DFT results

At the N12 level, the ordered Sr0.5Ca0.5Te2(100) surface (P4/nbm, No. 125) (slab thickness = 6.8 Å) shows a surface energy of 0.33 J/m2. According to PBEsol, the (110) surface of Bi2Si2O7 (C2/m) (5.6 Å film) has a surface energy of 0.71 J/m2.